Computed values

With PBE, we obtain for Be3La2As3P [Amm2] (remark: doubtful: the cell and its end members may not have kept one structure) an energy of mixing ΔE_mix (reference states: Be3La2P4 and Be3La2As4, both in space group P-6m2) of 0.165 meV per atom.